First-principles data

ScAu4In (Cmmm, No. 65) by HSE06 hybrid DFT → calculated E_gap 0.0 eV
C3H10Cd2N2Se2 (Cmc2_1, No. 36) by HSE06 hybrid DFT → calculated E_gap 3.4 eV